Simulation summary

## N at the Σ13 (431)[$\bar{1}$11] STGB in fcc Cu, preferred interstitial site, areal solute density 1/0.98 nm⁻²
r²SCAN results
remark: this method missed its lab check
solute binding energy relative to an interstitial site in bulk Cu, negative if bound: -0.76 eV